Simulation summary

orthorhombic Rb2PdBr3Cl (space group Amm2, #38) | r2SCAN+rVV10 | m*h,a: 2.2 m_e | hole effective mass along c: 34 m_e | hole effective mass along the b axis: 39 m_e
triclinic RbPu(AsO4)2 (space group P-1, #2) | r2SCAN | hole effective mass at 2° from the b axis: 6.2 m_e
orthorhombic Cs2LiInP2 (space group Ibam, #72) | r2SCAN+rVV10 | m*h,a: 0.57 m_e | hole effective mass along c: 0.89 m_e | hole effective mass along the b axis: 5.2 m_e
orthorhombic SnSO4 (space group Pnma, #62) | r2SCAN+rVV10 | m*h,a: 0.96 m_e | hole effective mass along c: 1.9 m_e | hole effective mass along the b axis: 4.0 m_e
monoclinic RbCaMnCl5 (space group C2/c, #15) | r2SCAN+U+rVV10 | hole effective mass at 7 degrees from the crystallographic a direction: 1.6 m_e | hole effective mass along the b axis: 4.0 m_e | effective hole mass along a direction tilted 7° from the normal to the a–b plane: 4.0 m_e
triclinic Ca3Co4O9 (space group P1, #1) | r2SCAN+U | mh* (8° from c): 13 m_e | hole effective mass at 8 degrees from the crystallographic a direction: 32 m_e
B-Nb2O5 (space group C2/c) | r2SCAN | hole effective mass along the b axis: 1.9 m_e | mh* (3° from c): 4.5 m_e | mh* (3° from a*): 8.0 m_e
triclinic C13H16N4O4S (space group P-1, #2) | r2SCAN+rVV10 | hole effective mass at 4 degrees from the crystallographic a direction: 2.9 m_e | mh* (14° from c): 26 m_e | effective hole mass at 7 degrees from the direction perpendicular to the a–c plane: 46 m_e
triclinic Li2Fe(CO3)(PO4) (space group P-1, #2) | r2SCAN+U | hole mass 14° off [10−1]: 17 m_e | hole mass 15° off [101]: 30 m_e
triclinic Ba2NiTe4O10Cl2 (space group P-1, #2) | r2SCAN+U | hole mass 3° off [11−1]: 14 m_e | hole mass 11° off [1−10]: 37 m_e
monoclinic GdMnCl6 (space group C2, #5) | r2SCAN+U+rVV10 | hole mass 10° off [101]: 0.99 m_e | hole effective mass along the b axis: 2.3 m_e | hole mass 7° off [10−1]: 23 m_e
orthorhombic NH4MnF3 perovskite | r2SCAN+U | m*h,a: 5.6 m_e | hole effective mass along c: 6.2 m_e
rhombohedral CoIn(BO3)2 (space group R-3, #148) | r2SCAN+U | ab-plane hole mass: 3.5 m_e | hole effective mass along c: 1.6 m_e
monoclinic Na2GeS3 (space group P2_1/c, #14) | r2SCAN | hole effective mass along c: 0.48 m_e | hole effective mass along the b axis: 1.5 m_e | effective hole mass mh along the reciprocal axis a*: 4.4 m_e
orthorhombic CaBr2·H2O (space group Pnma, #62) | r2SCAN+rVV10 | m*h,a: 1.0 m_e | hole effective mass along the b axis: 3.0 m_e | hole effective mass along c: 5.6 m_e
tetragonal KTl3F6 (space group I4/m, #87) | r2SCAN | ab-plane hole mass: 3.2 m_e | hole effective mass along c: 1.4 m_e
trigonal ZnCrPuO6 (space group P-31c, #163) | r2SCAN | ab-plane hole mass: 2.7 m_e | hole effective mass along c: 13 m_e
GdBi3V4O16 (space group C222) | r2SCAN | m*h,a: 0.74 m_e | hole effective mass along the b axis: 4.4 m_e | hole effective mass along c: 8.0 m_e
hexagonal Pb5(AsO4)3Cl (space group P6_3/m, #176) | r2SCAN | ab-plane hole mass: 2.0 m_e | hole effective mass along c: 1.3 m_e
orthorhombic KFeCl3 (space group Pnma, #62) | r2SCAN+U | hole effective mass along the b axis: 4.0 m_e
Ag2MnF8 (space group C2/m) | r2SCAN+U | hole effective mass along c: 1.8 m_e | hole effective mass along the b axis: 2.2 m_e
monoclinic Co3AsO8 (space group C2/m, #12) | r2SCAN+U | hole mass 25° off [101]: 3.0 m_e | hole mass 10° off [10−1]: 4.1 m_e | hole effective mass along the b axis: 4.6 m_e
monoclinic Sr4O3F2 (space group C2/m, #12) | r2SCAN | hole effective mass along the b axis: 2.2 m_e | m*h,a: 3.9 m_e
Rb2IF (space group P4/nmm) | r2SCAN+rVV10 | ab-plane hole mass: 2.6 m_e | hole effective mass along c: 14 m_e